First-principles data

[DFT-PBEsol] MnAl in #123, (110) surface plane, 7.7 Å slab: N(E) within ~0.2 eV of EF = 0.743 states/eV per atom, spin polarization near EF = 5.08 %, maximum site-projected spin moment = 2.627 μ_B